With r2SCAN+rVV10, we obtain for RbCuSe4 (P212121, #19) a bulk modulus of 21 GPa.